First-principles data

According to DFT-r2SCAN, a trivalent carbon defect bonded to three silicon atoms near the interface of SiO2 on the polar faces of 4H-SiC (0.8 Å into the 4H-SiC from interface 2, the C face, (000-1), of 4H-SiC against SiO2, total charge 0, reaction: C• + H2 → C-H + H) (remark: one path at one site in one model; the products have a lower arrangement; the same calculation in HSE06 missed its lab check) has an activation energy of the reverse reaction of 0.14 eV and a reaction energy of -0.09 eV.
At the HSE06 + Boltzmann transport with a constant mean free path level, cubic TaBe2 (Fd-3m) (r²SCAN geometry) (remark: the same calculation in r2SCAN missed its lab check; the mean Hall coefficient's sign depends on the scattering that is assumed) shows a Hall carrier density at 295 K from the absolute value of the average Hall coefficient of 5.50 ×10²² cm⁻³ and a Hall mobility μH at 295 K per nanometer of mean free path of 0.674 cm²/Vs.
At the B2GP-PLYP-D3(BJ)//ωB97X-D3(BJ) level, the gas-phase dissociation TeH(NMe2) → TeH + NMe2 (remark: not checked against measurements) shows a ΔE_diss(0 K) of 1.67 eV.
According to rev-vdW-DF2, CoCp(CO) adsorbed on Co/Si-terminated CoSi(100) (remark: some starts fell apart, so it may be short-lived) has a q_ads (Bader) of -0.29 e, a ΔWF on adsorption, 1.17 nm² per adsorbate of -0.39 eV and an upper end of the adsorbate's harmonic vibrational spectrum of 3155 cm^-1.